Computed values

Compound & Case & Method & Remark & Adsorption energy for molecular (undissociated) adsorption, negative if favorable [eV] \\
\hline
a-WO$_3$ with 4.1 OH/nm² (W native oxide model) & bis(ethylcyclopentadienyl)ruthenium adsorbed on a full inhibitor layer of butylphosphonic acid (bound by BuPO3H2 + OH* → PC4H10O3* + H2O; 1.4 per nm²), less one molecule per cell,, in-plane cell area 1.46 nm² & r²SCAN+rVV10 & not checked against measurements; one patch of a glass that a learned potential made & -1.37 \\